Compound, Symmetry, Case, Functional, Result
intermetallic Ni2Co3, No. 139, -, MS1, "near-Fermi-level density of states (DOS, window half-width ≈ 0.2 eV) 0.630 states/eV per atom; near-EF spin polarization -53.32 %; largest local spin magnetic moment μ_spin 1.953 μB"
intermetallic Au3Cu5, No. 65, (001) plane strained biaxially by -2.4%, DFT (LDA), "near-Fermi-level density of states (DOS, window half-width ≈ 0.2 eV) 0.318 states/eV per atom"
Cu2CdSnSTe3, No. 8, external pressure of 0.5 GPa, DFT (PBEsol), "near-Fermi-level density of states (DOS, window half-width ≈ 0.2 eV) 0.051 states/eV per atom"
ordered Hf0.5Zr0.5AsS, No. 44, -, optB86b-vdW, "near-Fermi-level density of states (DOS, window half-width ≈ 0.2 eV) 0.181 states/eV per atom"